DFT results

formula, symmetry, functional, shear modulus [GPa], Young's modulus [GPa], Poisson ratio, density [g/cm³], hydrostatic bulk modulus [GPa], universal anisotropy index
CuPdIrS4, "Imma, no. 74", DFT-r2SCAN, 47.0, 124, 0.32, 6.72, 114, 0.05
Y3Ni19B10, "C2/m, no. 12", DFT-r2SCAN, 87.4, 231, 0.32, 7.63, 218, 0.26
Er2MnC4, P-1, DFT-r2SCAN, 65.8, 170, 0.29, 8.10, 134, 0.74
TmRh3B, "Pm-3m, no. 221", DFT-r2SCAN, 97.9, 253, 0.29, 11.4, 202, 0.38